Li-Ga compound Li3Ga (Fm-3m)
functional: PET-OMat-S (machine-learned potential)
ΔE_f: -0.22 eV/atom

rock-salt InN
functional: HSE
theoretical direct gap E_g,dir: 1.987 eV
experiment: InN (P63mc): band gap 0.7 eV (300 K, direct)